DFT results

| compound | symmetry | system | method | WF [eV] | measured |
|---|---|---|---|---|---|
| CoMn2Pd | P4/mmm | (110) surface plane, 4.1 Å film | DFT (PBEsol) | 4.7 | - |
| TiPtNiAl3 | Amm2 | (010) surface, 7.8 Å film | DFT (PBEsol) | 4.5 | - |
| Ge2Ni2Y | I4/mmm | (100) surface plane, 4.1 Å film | DFT (PBE) | 4.4 | - |
| Ta2W3Mo | Cmm2 | (010) surface, 6.8 Å film | DFT (PBEsol) | 4.9 | - |
| InNaPbPt | F-43m | (110) surface plane, 9.7 Å film | DFT (PBE) | 2.7 | - |
| InN2Sc | - | thin (11-20)-oriented layer, about 8 Å thick ({110} on the underlying cubic axes), with As for the outermost N | rev-vdW-DF2 | 4.5 | - |
| TaInS2 | P-6m2 | (11-20) surface, 4.9 Å film | DFT (PBEsol) | 4.3 | - |
| Hg3Li | P63/mmc | (0001) surface plane, 4.8 Å film | DFT (PBEsol) | 3.8 | - |
| HfO4V | - | thin (110)-oriented layer, about 7 Å thick ({100} on the underlying tetragonal axes), with Se for the outermost O | DFT (PBE) | 5.4 | - |
| BCaGeP | - | thin (100)-oriented layer, about 8 Å thick (on the ordered crystal's own axes), with Pb for the outermost Ge | DFT-LDA | 3.8 | - |
| gold | - | thin (111)-oriented layer, about 12 Å thick, with Pt for the outermost Au | DFT (PBE) | 5.9 | - |
| chromous fluoride | P21/c | (001) surface plane, 9.4 Å film | DFT (PBE) | 4.5 | - |
| copper monoxide | P42/mmc | (101) surface plane, 10.2 Å film | r2SCAN meta-GGA | 5.4 | CuO (C2/c): work function = 5.34 eV (photoelectric threshold of semiconductor, surface possibly not fully clean) |
| technetium | - | thin (0001)-oriented layer, about 9 Å thick | DFT (PBE) | 4.7 | - |
| AgCs2F4 | I4/mmm | (001) surface plane, 14.8 Å film | DFT (PBE) | 4.2 | - |
| FeB-type HfSi | Pnma | (001) surface, 7.9 Å film | DFT (PBE) | 4.0 | - |